First-principles data

- Ga$_{3}$InPAs$_{3}$ (space group P1, No. 1): PBEsol (remark: doubtful: it relaxed to a cell whose proportions differ from the given one's by over 8%) formation energy -0.28 eV atom⁻¹